Rb<sub>2</sub>Ga<sub>2</sub>O(PO<sub>4</sub>)<sub>2</sub> in #2 was studied in r2SCAN, where its density of states effective mass for electrons equals 0.51 m₀, its N<sub>C</sub> (300 K) equals 9.3e+18 cm^-3, its energy separation between the two lowest conduction bands equals 2.75 eV, its m<sub>h</sub>* equals 9.4 m₀, its effective hole mass for density of states calculations equals 13 m₀ and its VB effective density of states at 300 K equals 1.1e+21 cm^-3.
Within r2SCAN, MgWIr<sub>2</sub> in #123 is found to have a mean atomic volume of 15 A^3/atom.
Within r2SCAN, ScTiW<sub>2</sub>C<sub>3</sub> in #8 is found to have an average partial charge on scandium by Bader partitioning of 1.65 e, an average partial charge on titanium by Bader partitioning of 1.68 e, an average partial charge on tungsten by Bader partitioning of 1.01 e and an average partial charge on carbon by Bader partitioning of -1.78 e.
Sc3Al in P63/mmc was studied in r2SCAN, where its B<sub>0</sub> equals 69 GPa.